First-principles data

ErPt2Si2 (I4/mmm), vacancy: Pt by r2SCAN, with the LDA for the positron, unrelaxed (remark: may be much too long) -> positron lifetime at the Pt vacancy 222 ps